Within HSE06 on r2SCAN geometries, Ni_i at the 30° As-core Shockley partial in gallium monoarsenide (space group F4̄3m, #216) (Burgers vector 1/6⟨112⟩, line along ⟨110⟩, glide plane (111), core structure: glide set, with its core atoms paired along the line, one defect per 16.0 Å of line) (remark: the same calculation in r2SCAN missed its lab check in Si; includes the potential of a charged line, which depends on the cell) is found to have a binding energy to the dislocation (positive = attractive) for a mid-gap Fermi level, charge state -1 at the core and 0 in the bulk of 0.92 eV.
O substituting for N at a mixed (a+c) threading dislocation in aluminium nitride (space group P6₃mc, #186) (1/3⟨11-23⟩ dislocation on (11̄00), line parallel to [0001], energetically preferred core among those found, defect–defect distance along the line 10.0 Å) was studied in dielectric-dependent r2SCAN hybrid on r2SCAN geometries (remark: the same calculation in r2SCAN missed its lab check in Si; may not be converged with the cell's size), where its Eb to the dislocation (q = +1, Eb > 0 attractive) equals 1.75 eV.
Within dielectric-dependent r2SCAN hybrid on r2SCAN geometries, titanium on the silicon sublattice at the Si core of a basal 90° Shockley partial in carborundum (space group P6₃mc, #186) (4H polytype, Burgers vector 1/3⟨1-100⟩, line along ⟨11-20⟩, glide plane (0001), core structure: glide set, with the single-period reconstruction, one defect per 12.3 Å of line) (remark: the same calculation in r2SCAN missed its lab check in Si) is found to have an Eb to the dislocation (q = 0, Eb > 0 attractive) of 0.74 eV.
Within HSE06 on r2SCAN geometries, aluminum interstitial at the 30° Shockley partial in elemental silicon (space group Fd3̄m, #227) (Burgers vector 1/6⟨112⟩, line along ⟨110⟩, glide plane (111), core structure: glide set, with its core atoms paired along the line, one defect per 15.4 Å of line) (remark: the same calculation in r2SCAN missed its lab check) is found to have an Eb to the dislocation (q = +1, Eb > 0 attractive) of 1.32 eV.
Mo-site Cr impurity at the edge dislocation (b = 1/2⟨111⟩) in molybdenum (space group Im3̄m, #229) (1/2⟨111⟩(110) slip system, dislocation line along ⟨112⟩, one defect every 7.7 Å along the dislocation) was studied in r2SCAN on PBEsol geometries (remark: this method missed its lab check in other metals), where its dislocation binding energy Eb (Eb > 0 means attraction) equals 0.72 eV.
Within r2SCAN on PBEsol geometries, nitrogen interstitial at a 71° mixed dislocation with Burgers vector b = 1/2⟨111⟩ in wolfram (space group Im3̄m, #229) (1/2⟨111⟩(110) slip system, dislocation line along ⟨111⟩, one defect every 8.2 Å along the dislocation) (remark: this method missed its lab check) is found to have a dislocation binding energy Eb (Eb > 0 means attraction) of 2.16 eV.
Hydrogen interstitial at the 90° Shockley partial in germanium (space group Fd3̄m, #227) (Burgers vector 1/6⟨112⟩, line along ⟨110⟩, glide plane (111), core structure: glide set, with the double-period reconstruction, one defect per 16.1 Å of line) was studied in HSE06 on r2SCAN geometries (remark: the same calculation in r2SCAN missed its lab check in Si; an electronic state is unsure), where its binding energy to the dislocation (positive = attractive) for a mid-gap Fermi level, charge state -1 at the core and +1 in the bulk equals 0.59 eV, its Eb to the dislocation (q = +1, Eb > 0 attractive) equals 0.45 eV and its Eb to the dislocation (q = -1, Eb > 0 attractive) equals 0.76 eV.
Within RPBE on PBEsol geometries, Hf on Ir's site at the 1/2⟨110⟩ 60° dislocation in Ir (space group Fm-3m) (Burgers vector 1/2⟨110⟩, line along ⟨110⟩, glide plane (111), one defect per 8.1 Å of line) (remark: the same calculation in r2SCAN missed its lab check in other metals) is found to have a dislocation binding energy Eb (Eb > 0 means attraction) of 0.92 eV.
Within HSE06 on r2SCAN geometries, interstitial Li at the In core of the Lomer edge dislocation in InP (space group F-43m) (Burgers vector 1/2⟨110⟩, line along ⟨110⟩, glide plane (001), core structure: 5/7 ring, one defect per 16.7 Å of line) (remark: the same calculation in r2SCAN missed its lab check in Si; includes the potential of a charged line, which depends on the cell; the crystal between the cell's cores is strongly sheared) is found to have an Eb to the dislocation (Eb > 0 attractive), EF − E_VBM = 0.59 eV of 0.50 eV and an Eb to the dislocation (Eb > 0 attractive), EF − E_VBM = 0.91 eV of 0.50 eV.
Within r²SCAN, interstitial H at the threading edge (a-type) dislocation in GaN (space group P63mc) (Burgers vector 1/3⟨11-20⟩, line along [0001], glide plane (1-100), core structure: 5/7 ring, one defect per 10.4 Å of line) (remark: this method missed its lab check in Si) is found to have an E_bind to the dislocation, positive when bound, EF at 51% of Eg from the valence band maximum, q_core = 0 and q_bulk = +1 of 2.68 eV, an Eb to the dislocation (q = +1, Eb > 0 attractive) of 2.45 eV and an Eb to the dislocation (q = -1, Eb > 0 attractive) of 4.34 eV.
Within r²SCAN, V_C at an undissociated 60° perfect dislocation in carbon (space group Fd3̄m, #227) (Burgers vector 1/2⟨110⟩, line along ⟨110⟩, glide plane (111), core structure: glide set, with a 5/7 ring and its core atoms paired along the line, one defect per 10.1 Å of line) (remark: this method missed its lab check in Si) is found to have an Eb to the dislocation (Eb > 0 attractive), EF − E_VBM = 0.06 eV of 4.35 eV and an Eb to the dislocation (Eb > 0 attractive), EF − E_VBM = 3.38 eV of 3.61 eV.